* At2Pb, 2D slab, bilayer, one layer rotated by 180°, At directly above Pb: HISS+SOC computed direct band gap 1.165 eV
* B2C2Co4DyLa [Amm2, orthorhombic], SL with (m, n) = (1, 1): HSE12 (remark: not the ground state) total magnetic moment per atom 0.52 μ_B/atom
* CCrHfN [Pmma, orthorhombic], SL with (m, n) = (2, 2): r²SCAN+rVV10 average volume per atom 10.7 Å³ per atom
* NiY [P6_3/mmc, hexagonal]: r²SCAN lattice parameter a 4.359 Å, c-axis lattice parameter 5.017 Å, density ρ 5.937 g/cm³, avg. NN distance rNN 2.660 Å, avg. distance from Ni to its 8 NNs 2.736 Å